Simulation summary

- monoclinic ordered Sn0.25Ge0.5Si0.25O2 (space group P2): PBE conduction-band effective mass 0.22 m_0
- monoclinic CaO6PbSnSr (space group Cm): LAK conduction-band effective mass 0.41 m_0
- orthorhombic Al4As4BSb (space group Imm2): PBE+D4 conduction-band effective mass 0.34 m_0
- monoclinic Al3InMg3O12Sc2 (space group Cm): LDA conduction-band effective mass 0.41 m_0
- ScGaGeSiO7 (space group P1): r²SCAN conduction-band effective mass 0.47 m_0
- monoclinic BiInSe3 (bismuth indium selenide) (space group C2/m): PBE+D3(BJ) conduction-band effective mass 0.32 m_0
- monoclinic ordered MgGe0.5Si0.5N2 (space group Pc): GLLB-SC conduction-band effective mass 0.33 m_0
- molybdenum trioxide-II, 2D slab, layer count 2: rev-vdW-DF2 conduction-band effective mass 0.61 m_0
- 3R-WS2 (space group R3m), sheet, 1 layer: LDA conduction-band effective mass 0.27 m_0
- Mg2ZnSi3N6 (space group Cm): rev-vdW-DF2 conduction-band effective mass 0.27 m_0
- tetragonal AlBiLaO6Sc (space group I-4): PBEsol conduction-band effective mass 0.37 m_0
- ScNbO4 (space group C2/c): PBE conduction-band effective mass 1.50 m_0